r2SCAN meta-GGA predicts that IrAl$_3$ intermetallic (P4$_2$/mnm) has a density of states N(E) averaged over approximately E$_F$ ± 0.4 eV of 0.130 states/eV per atom.
HSE06 hybrid DFT predicts that LaCr$_2$Ge$_2$C (P4/mmm) has a density of states N(E) averaged over approximately E$_F$ ± 0.4 eV of 0.344 states/eV per atom, a spin polarisation near the Fermi level of 18.81 % and a largest local magnetic moment (spin contribution) of 2.071 Bohr magnetons.
r2SCAN meta-GGA predicts that Se replacing S (Se$_{S}$) (site 1 of 2) in Sc$_4$SiS$_3$ (I4/mmm) (1 in 12) has a density of states N(E) averaged over approximately E$_F$ ± 0.4 eV of 0.367 states/eV per atom.
DFT (PBEsol) predicts that Ni substituting for Ru (site 3 of 7) in Ru7Ir5 (P3m1) (14.3% Ni) has a density of states N(E) averaged over approximately E$_F$ ± 0.4 eV of 0.969 states/eV per atom.
DFT (PBEsol) predicts that a neutral vacant Ga site (Vac$_{Ga}$) (next to 4 Al and 8 Ga) in Ga$_6$AlSn intermetallic (P4/mmm) (32-atom cell) (remark: doubtful) has a density of states N(E) averaged over approximately E$_F$ ± 0.4 eV of 0.477 states/eV per atom.
vdW-DF-C09 predicts that a neutral Y vacancy (next to 1 Ge, 2 S and 3 Se) in Y6Ge2Se3S (P-1) (36-atom cell) has a density of states N(E) averaged over approximately E$_F$ ± 0.4 eV of 0.243 states/eV per atom.
r2SCAN+SOC gives Sb replacing Pt (Sb$_{Pt}$) in titanium tin platinum selenide (TiSnPt$_2$Se$_8$) (P$\bar{1}$) (1 in 4) a density of states N(E) averaged over approximately E$_F$ ± 0.4 eV of 0.253 states/eV per atom.
v2-sregTM gives YZrPSe (R3m) a density of states N(E) averaged over approximately E$_F$ ± 0.4 eV of 0.344 states/eV per atom.
DFT (PBEsol) predicts that Pt substituting for Pd in La2Ir3PdAl4 (P-4m2) (1 in 4) has a density of states N(E) averaged over approximately E$_F$ ± 0.4 eV of 0.630 states/eV per atom.
r2SCAN+SOC gives As replacing Si (As$_{Si}$) in lanthanum silver silicide (LaAg$_2$Si$_2$) (I4/mmm) (1 in 10) a density of states N(E) averaged over approximately E$_F$ ± 0.4 eV of 0.232 states/eV per atom.
r2SCAN+SOC gives Ge replacing Al (Ge$_{Al}$) in V-phase Sc$_2$AlSi$_2$ (1 in 6) a density of states N(E) averaged over approximately E$_F$ ± 0.4 eV of 0.397 states/eV per atom.
DFT-LDA predicts that Pt replacing Co (Pt$_{Co}$) (next to 6 Sc and 3 Zn) in ScCoZn intermetallic (P31m) (1 in 9) has a density of states N(E) averaged over approximately E$_F$ ± 0.4 eV of 0.759 states/eV per atom.
WC gives a neutral H interstitial in Sc3SiS2 (Immm) (30-atom cell) a density of states N(E) averaged over approximately E$_F$ ± 0.4 eV of 0.343 states/eV per atom.
DFT (PBEsol) gives a neutral vacant Zr site (Va$_{Zr}$) in a sheet of zirconium vanadium telluride (ZrVTe$_4$) (36-atom cell) a density of states N(E) averaged over approximately E$_F$ ± 0.4 eV of 0.663 states/eV per atom, a spin polarisation near the Fermi level of 30.76 %, a total spin magnetic moment of the cell of 6.71 Bohr magnetons and a largest local magnetic moment (spin contribution) of 1.375 Bohr magnetons.
r2SCAN meta-GGA predicts that Pd$_3$Ag intermetallic (Cmmm) has a density of states N(E) averaged over approximately E$_F$ ± 0.4 eV of 1.022 states/eV per atom.
r2SCAN meta-GGA predicts that neutral Fe on the Pt site (Fe$_{Pt}$) in Mn$_2$FePt$_2$Ni$_7$ intermetallic (Cmmm) (24-atom cell) has a density of states N(E) averaged over approximately E$_F$ ± 0.4 eV of 0.518 states/eV per atom, a spin polarisation near the Fermi level of -34.80 %, a total spin magnetic moment of the cell of 35.36 Bohr magnetons and a largest local magnetic moment (spin contribution) of 3.810 Bohr magnetons.
HISS predicts that nickel antimonide (Ni$_3$Sb) (I4/mmm) has a density of states N(E) averaged over approximately E$_F$ ± 0.4 eV of 0.324 states/eV per atom.
HSE06 hybrid DFT predicts that Hg replacing Ga (Hg$_{Ga}$) in ruthenium cobalt gallium germanide (RuCoGaGe) (F$\bar{4}$3m) (1 in 8) has a density of states N(E) averaged over approximately E$_F$ ± 0.4 eV of 0.216 states/eV per atom.
HSE06 hybrid DFT predicts that a neutral vacant Ge site (Vac$_{Ge}$) in platinum germanide (Pt$_2$Ge) (I4/mmm) (24-atom cell) has a density of states N(E) averaged over approximately E$_F$ ± 0.4 eV of 0.289 states/eV per atom.
r2SCAN meta-GGA predicts that chromium nickel antimonide (CrNi$_6$Sb) (P4/mmm) has a density of states N(E) averaged over approximately E$_F$ ± 0.4 eV of 0.988 states/eV per atom, a spin polarisation near the Fermi level of 29.22 % and a largest local magnetic moment (spin contribution) of 2.596 Bohr magnetons.
HSE06 hybrid DFT gives Li replacing Zn (Li$_{Zn}$) in Ir$_3$CuZn$_4$ intermetallic (I4/mmm) (25% Li) a density of states N(E) averaged over approximately E$_F$ ± 0.4 eV of 0.378 states/eV per atom.
HSE06 hybrid DFT predicts that neutral Ta on the Ni site (Ta$_{Ni}$) in TaNi$_3$ intermetallic (Pm$\bar{3}$n) (32-atom cell) has a density of states N(E) averaged over approximately E$_F$ ± 0.4 eV of 0.361 states/eV per atom.
HISS predicts that a neutral vacant Au site (Vac$_{Au}$) (4-fold site) in barium gold tin germanide (Ba$_2$Au$_3$Sn$_4$Ge) (P$\bar{4}$m2) (30-atom cell) has a density of states N(E) averaged over approximately E$_F$ ± 0.4 eV of 0.344 states/eV per atom.
rVV10 gives a neutral vacant vanadium site (Va$_{V}$) (site 2 of 2) in VSb$_2$Se$_4$ (C2/m) (28-atom cell) (remark: doubtful: it relaxed to a cell whose proportions differ from the given one's by over 8%) a density of states N(E) averaged over approximately E$_F$ ± 0.4 eV of 0.405 states/eV per atom, a spin polarisation near the Fermi level of 88.78 %, a total spin magnetic moment of the cell of 7 Bohr magnetons and a largest local magnetic moment (spin contribution) of 2.336 Bohr magnetons.